Calculated properties

cyclo[C(CHCHO)CHCHCHCH]_ads → cyclo[C(CHCH)CHCHCHCH]_ads + O_ads at the rhodium (100) surface by RPBE//rev-vdW-DF2 => activation barrier from the adsorbed reactant 1.38 eV, energy of the transition state relative to the gas-phase reactant -1.26 eV